According to r2SCAN+rVV10, trisilylamine adsorbed on Si(110), with one H on each top Si atom (non-dissociative adsorption, θ = 0.80 nm⁻²) has a shortest nonbonded distance from adsorbate Si to surface H of 2.99 Å.